Q: What does r2SCAN+U give for trigonal Ba₃In₂NpO₉ (space group P-3m1, no. 164)?
A: The largest magnetic moment from the spin density integrated over an atomic sphere is 1.05 Bohr magnetons.

Q: What does r²SCAN give for rhombohedral GdNi₃Al₉ (space group R32, no. 155)?
A: The largest magnetic moment from the spin density integrated over an atomic sphere is 7.12 Bohr magnetons, the average spin splitting in the highest 1 eV of occupied states is 0.011 eV, the splitting between spin-up and spin-down bands averaged over the bottom 1 eV of empty states is 0.010 eV, the maximum current spin polarization is 0.0 % and the ΔE (lowest non-altermagnetic order minus lowest altermagnetic order) is -0.1 meV per magnetic atom.

Q: What does r²SCAN give for orthorhombic LaCo₂SbN (space group Cmcm, no. 63)?
A: The largest magnetic moment from the spin density integrated over an atomic sphere is 1.20 Bohr magnetons, the average spin splitting in the highest 1 eV of occupied states is 0.041 eV, the splitting between spin-up and spin-down bands averaged over the bottom 1 eV of empty states is 0.073 eV, the maximum current spin polarization is 9 % and the ΔE (lowest non-altermagnetic order minus lowest altermagnetic order) is 3.4 meV per magnetic atom.

Task: estimate the r2SCAN+rVV10 result for Y3ZnTe (space group C2/m).
Answer: largest magnetic moment from the spin density integrated over an atomic sphere 0.23 Bohr magnetons

Task: estimate the r²SCAN result for MnThSe3 (space group Cmcm).
Answer: largest magnetic moment from the spin density integrated over an atomic sphere 4.31 Bohr magnetons and ΔE (lowest non-altermagnetic order minus lowest altermagnetic order) -3.1 meV per magnetic atom

Q: What does r²SCAN give for monoclinic MnPaP₂N₆ (space group C2/c, no. 15)?
A: The largest magnetic moment from the spin density integrated over an atomic sphere is 3.23 Bohr magnetons.

Q: What does r²SCAN give for monoclinic AgZrGe₂O₇ (space group C2, no. 5)?
A: The largest magnetic moment from the spin density integrated over an atomic sphere is 0.46 Bohr magnetons.

Task: estimate the r2SCAN+U result for monoclinic Mg₄MnO₅ (space group C2/m, no. 12).
Answer: largest magnetic moment from the spin density integrated over an atomic sphere 4.21 Bohr magnetons

Task: estimate the r²SCAN result for monoclinic MnPd₈In₂ (space group C2/m, no. 12).
Answer: largest magnetic moment from the spin density integrated over an atomic sphere 4.23 Bohr magnetons

Q: What does r2SCAN+U give for tetragonal Ca₃Mn₂O₇ (space group I4/mmm, no. 139)?
A: The largest magnetic moment from the spin density integrated over an atomic sphere is 2.47 Bohr magnetons.

Task: estimate the r2SCAN+U result for MnHfTiO6 (space group P42nm).
Answer: largest magnetic moment from the spin density integrated over an atomic sphere 2.62 Bohr magnetons and ΔE (lowest non-altermagnetic order minus lowest altermagnetic order) -4.6 meV per magnetic atom

Q: What does r²SCAN give for orthorhombic Y₃AuZn (space group Cmcm, no. 63)?
A: The largest magnetic moment from the spin density integrated over an atomic sphere is 0.25 Bohr magnetons.

Q: What does r²SCAN give for orthorhombic Ca₂NiCoN₂ (space group Pmmm, no. 47)?
A: The largest magnetic moment from the spin density integrated over an atomic sphere is 1.38 Bohr magnetons.

Q: What does r2SCAN+U give for triclinic Mn₃FeCr₂(PO₄)₆ (space group P1, no. 1)?
A: The largest magnetic moment from the spin density integrated over an atomic sphere is 3.94 Bohr magnetons.

Task: estimate the r²SCAN result for tetragonal TiCrAg (space group P4/nmm, no. 129).
Answer: largest magnetic moment from the spin density integrated over an atomic sphere 2.27 Bohr magnetons

Q: What does r2SCAN+U give for monoclinic ordered Ba₀.₁₂₅Sr₀.₈₇₅MoO₃ (space group P2, no. 3)?
A: The largest magnetic moment from the spin density integrated over an atomic sphere is 1.03 Bohr magnetons, the average spin splitting in the highest 1 eV of occupied states is 0.010 eV, the splitting between spin-up and spin-down bands averaged over the bottom 1 eV of empty states is 0.003 eV and the ΔE (lowest non-altermagnetic order minus lowest altermagnetic order) is 3.2 meV per magnetic atom.

Task: estimate the r2SCAN+U result for hexagonal Fe₂(HPO₃)₃ (space group P6₃/m, no. 176).
Answer: largest magnetic moment from the spin density integrated over an atomic sphere 4.01 Bohr magnetons, average spin splitting in the highest 1 eV of occupied states 0.015 eV, splitting between spin-up and spin-down bands averaged over the bottom 1 eV of empty states 0.005 eV and ΔE (lowest non-altermagnetic order minus lowest altermagnetic order) 1.2 meV per magnetic atom

Task: estimate the r²SCAN result for monoclinic HfFeZn₁₁ (space group C2/m, no. 12).
Answer: largest magnetic moment from the spin density integrated over an atomic sphere 2.52 Bohr magnetons

Q: What does r²SCAN give for KNaRhF6 (space group P312)?
A: The largest magnetic moment from the spin density integrated over an atomic sphere is 0.59 Bohr magnetons.

Q: What does r2SCAN+U give for monoclinic Co₃(AsO₄)₂ (space group P2₁/c, no. 14)?
A: The largest magnetic moment from the spin density integrated over an atomic sphere is 2.60 Bohr magnetons and the ΔE (lowest non-altermagnetic order minus lowest altermagnetic order) is -0.8 meV per magnetic atom.

Q: What does r2SCAN+U+rVV10 give for trigonal K₃Ag₂NiCl₉ (space group P-3m1, no. 164)?
A: The largest magnetic moment from the spin density integrated over an atomic sphere is 1.56 Bohr magnetons.

Task: estimate the r²SCAN result for monoclinic Na₃Ca₂RuO₆ (space group C2/m, no. 12).
Answer: largest magnetic moment from the spin density integrated over an atomic sphere 1.65 Bohr magnetons

Task: estimate the r2SCAN+U result for orthorhombic Ni₂(O₃)(SO₄) (space group Pmn2₁, no. 31).
Answer: largest magnetic moment from the spin density integrated over an atomic sphere 1.68 Bohr magnetons and ΔE (lowest non-altermagnetic order minus lowest altermagnetic order) -2.0 meV per magnetic atom

Task: estimate the r2SCAN+U+rVV10 result for Ca3VI8 (space group R-3m).
Answer: largest magnetic moment from the spin density integrated over an atomic sphere 2.73 Bohr magnetons

Task: estimate the r²SCAN result for Fe2Ir3 (space group R-3m).
Answer: largest magnetic moment from the spin density integrated over an atomic sphere 3.08 Bohr magnetons

Task: estimate the r2SCAN+U result for KNiCl3 (space group P63cm).
Answer: largest magnetic moment from the spin density integrated over an atomic sphere 1.67 Bohr magnetons, average spin splitting in the highest 1 eV of occupied states 0.003 eV, splitting between spin-up and spin-down bands averaged over the bottom 1 eV of empty states 0.002 eV and ΔE (lowest non-altermagnetic order minus lowest altermagnetic order) 0.2 meV per magnetic atom

Q: What does r²SCAN give for monoclinic CaCuCrS₃ (space group P2₁/m, no. 11)?
A: The largest magnetic moment from the spin density integrated over an atomic sphere is 2.76 Bohr magnetons.

Q: What does r²SCAN give for monoclinic Sc₈Co₂In (space group C2/m, no. 12)?
A: The largest magnetic moment from the spin density integrated over an atomic sphere is 0.82 Bohr magnetons.

Q: What does r²SCAN give for orthorhombic Co₃Zn₅ (space group Fmmm, no. 69)?
A: The largest magnetic moment from the spin density integrated over an atomic sphere is 1.68 Bohr magnetons.

Q: What does r²SCAN give for monoclinic Cr₂NiPd₈ (space group C2/m, no. 12)?
A: The largest magnetic moment from the spin density integrated over an atomic sphere is 3.20 Bohr magnetons.

Task: estimate the r²SCAN result for orthorhombic Y₄Co₃Zn (space group Pmm2, no. 25).
Answer: largest magnetic moment from the spin density integrated over an atomic sphere 1.59 Bohr magnetons

Q: What does r²SCAN give for monoclinic MgV₂Pd₈ (space group C2/m, no. 12)?
A: The largest magnetic moment from the spin density integrated over an atomic sphere is 1.65 Bohr magnetons.